DFT results

1. V$_2$GeC [P6$_3$/mmc]: GGA-PBE (remark: the same as without the splitting, since it is a metal in PBE) highest zone-centre mode frequency (LO/TO splitting included) 673 1/cm
2. RbTbSe2 [R-3m]: rVV10 formation energy -1.76 eV per atom